Simulation summary

PdAuIn2 (Fm-3m), on the lattice of PdNiIn2
functional: BEEF-vdW
remark: without LO-TO splitting
highest phonon wavenumber at q = 0 (without LO–TO splitting): 153 cm^-1

Mn3ZnS2Te2 (R3m), on the lattice of Cd3ZnS2Te2
functional: HSE06
calculated energy band gap: 1.01 eV